formula & space group & case & theory & remark & result \\
\hline
conversion of adsorbed HCOOH to adsorbed CHOH plus adsorbed oxygen on Ru(0001) covered beforehand by 0.6 p-cymene per nm² & - & 1.59 nm² cell, cymene: p-cymene & harmonic transition-state theory on optB88-vdW//rev-vdW-DF2 & the same calculation in rev-vdW-DF2 missed its lab check on clean surfaces' barriers & log10 of the forward rate constant in s⁻¹ at 200 °C 6.5; log10 of the forward rate constant in s⁻¹ at 300 °C 7.5; log10 of the forward rate constant in s⁻¹ at 400 °C 8.2 \\
bare Al(111) & - & ordered monolayer of the thiol C11H22S (R-SH → RS* + ½ H2, R = undec-10-enyl), 3.63 molecules per nm², 1 per cell & BEEF-vdW on rev-vdW-DF2 geometries & not checked against measurements & WF of the uncoated surface 4.28 eV \\
amorphous In₂O₃ (a-In₂O₃) & - & In atom (bonded to 5 O at 2.06 to 2.26 Å), melt-quench model no. 5, without defects & r2SCAN with semicore states & such values missed their lab check, which had only other elements; a learned potential made the glass & nuclear quadrupole interaction constant C_Q(¹¹⁵In) 141 MHz \\
*CH₃CH₂I → *CH₂CH₂I + *H on CH₂CHCHCH₂*-precovered Mo(110), 1.8 CH₂CHCHCH₂* nm⁻² & - & supercell area of 1.12 nm² & rev-vdW-DF2 & this method missed its lab check on clean surfaces' barriers; the layer has a lower arrangement that the search missed; any barrier to entering the layer is left out; the saddle is mainly another motion than the bond's breaking; further bonds break past the saddle & E_a,app (from the gas-phase reactant) -1.11 eV \\
W2C & P-31m & interstitial Mn & optB86b-vdW on r2SCAN geometries & not checked against measurements & Mn defect formation energy (reference: elemental bulk Mn) 3.61 eV \\
α-cristobalite SiO₂(101) surface with a single-silanol density of 4.9 nm⁻² & - & reaction O-GaEt2* + O3 → O-GaEt(CH2CH2-OOOH)* (oxidant's insertion; following O-H* + GaEt3 → O-GaEt2* + C2H6; the grafted Ga is bonded to one O and one OH of the surface), 1.63 nm² supercell & transition-state theory on ωB97M-V//r2SCAN+rVV10 & not checked against measurements; a higher saddle may lie on the way; a lower path may exist; an electron probably moves on adsorption; one determinant describes ozone poorly; the surface has already gained unpaired spins & log10 of the rate constant in s⁻¹ from the adsorbed state at 100 °C -2.3; log10 of the rate constant in s⁻¹ from the adsorbed state at 200 °C 0.7; log10 of the rate constant in s⁻¹ from the adsorbed state at 300 °C 2.6; log10 of the rate constant in s⁻¹ from the adsorbed state at 400 °C 3.9 \\
reactant-side complex on the gas-phase abstraction pathway from Al(C₂H₅)₃ + Br to Al(C₂H₄)(C₂H₅)₂ + HBr & - & multiplicity = 2 & ωB97X-D3(BJ) & - & C–H distance (bond broken in the reaction) 1.10 Å; Mayer bond order of the C–H bond broken in the reaction 0.96; Br–H separation for the bond created by the reaction 3.24 Å; Br-H Mayer bond order (bond formed by the reaction) 0.00 \\
layered hexagonal (held flat) AlN with Ga on 16.7% of the cation sites and Gd on 16.7% of the cation sites & - & stress-free, one quasi-random Al32Ga8Gd8N48 cell & HSE06 on r2SCAN+rVV10 geometries & not checked against measurements; 4f levels left out & VBM relative to wurtzite, aligned at the anions 0.85 eV; conduction band edge position relative to the wurtzite conduction band edge, aligned at the anions -0.15 eV \\
lone Al adatom at a square-microfaceted A step on Ti(0001) & - & - & transition-state theory on RPBE with PBEsol's prefactor & the same calculation in r2SCAN+rVV10 missed its lab check on barriers; the prefactor is assumed, and may be tenfold off & single-path rate of adatom descent at the step via atomic exchange at 25 °C 2.7e+07 s⁻¹; single-path rate of adatom descent at the step via atomic exchange at 100 °C 3e+08 s⁻¹; single-path rate of adatom descent at the step via atomic exchange at 250 °C 4.6e+09 s⁻¹; single-path rate of adatom descent at the step via atomic exchange at 400 °C 2.1e+10 s⁻¹ \\
Nb & Im3̄m & H-O interstitial pair, 108 atoms in the defect-free supercell & r2SCAN meta-GGA & not checked against measurements & binding energy E_b in the most energetically favorable arrangement identified (positive values indicate attraction) 0.059 eV \\
amorphous In-Ga-Zn oxide (In:Ga:Zn = 4:1:1) & - & O atom (neighbours In at 2.03 Å (which has 5 O), In at 2.11 Å (5 O), In at 2.19 Å (4 O); 2.59 Å from the defect) at an O vacancy (charge +2; the missing O was bonded to 3 In; nearest metals In at 2.3 Å, In at 2.5 Å, In at 2.8 Å, In at 3.0 Å and In at 3.1 Å), 1 eV broadening, energy scale calibrated to ZnO's measured peak & LAK with a full core hole on r2SCAN geometries & not checked against measurements; a learned potential made the glass & O K-edge XANES peak height (absolute cross section, peak 1 of 3) 0.86 Mb; O K-edge XANES peak height (absolute cross section, 2nd of 3 peaks) 0.70 Mb; σ_abs at the 3rd of 3 O K-edge peaks 0.43 Mb \\
wurtzite AlN & - & Ga_{Al}-Hf_{Al} pair, lowest-energy configuration for each charge state & HSE06 hybrid DFT & its two charges lie on unlike sites or axes; not checked against measurements & acceptor ionization energy (-/0) 5.02 eV; pressure coefficient of ε(0/-1) − E_V 30 meV/GPa; pressure derivative of the (0/-1) level depth below the conduction-band minimum 14 meV/GPa \\